Compound & System & Functional & Remark & Potential energy (relative to the slab at rest and the projectile far away) [eV] \\
\hline
aminated m-HfO$_2$(001) holding bridging NH$_2$ and bridging OH at 3.8 and 3.8 per nm² respectively & one impact of a neutral 25 eV Ar atom, incident along the normal, aimed at a point 0.1 Å from the highest Hf atom, on a line that passes 1.90 Å from H 1.2 Å above the top and 1.82 Å from N 0.4 Å above the top, slab at 0 K, at the moment of the greatest force on the projectile & PBEsol on r²SCAN geometries & not checked against measurements; one trajectory, not a mean & 18.19 \\
Si(100)-(2×1):Cl with one Cl per dimer Si atom & one impact of a neutral 25 eV Cl atom, incident along the surface normal, on a trajectory passing 1.91 Å from the Si atom 1.2 Å below the top and 0.14 Å from the Si atom 2.5 Å below the top, substrate at 0 K, at the moment of maximum force on the projectile & r²SCAN+rVV10 on r²SCAN geometries & not checked against measurements; one trajectory, not a mean & 10.91 \\